Simulation summary

HSE06-D3(BJ)//r²SCAN+rVV10 predicts that HfCl4 adsorbed on a full inhibitor layer of FC6H4NH2 (bound by FC6H4NH2 + OH* → C6H5NF* + H2O; 3.3 per nm²), less one molecule per cell, on OH-terminated amorphous HfO2 (6.7 OH nm⁻²) (A = 1.19 nm² per cell) (remark: not checked against measurements; includes a rearrangement of the surface; one patch of a glass that a learned potential made) has a molecular adsorption energy (negative if bound) of -3.02 eV.